Calculated properties

* h-BN in P6₃/mmc, B monovacancy (V_B), at the measured lattice, charge 0, spin 1/2, about C2v symmetry, nucleus: B with 3 N at 1.41 to 1.45 Å, 1.41 Å from the atom with the most spin, mean of 2 alike: HSE (remark: may be spin-contaminated; in a test radical the isotropic part was over 25% off the all-electron value) principal ¹¹B hyperfine coupling constant of smallest magnitude 1.27 MHz, boron-11 HFC principal value (second largest in magnitude) -15.1 MHz, largest-magnitude principal value of A(¹¹B) -21.4 MHz, core polarisation term of the ¹¹B isotropic HFCC 0.49 MHz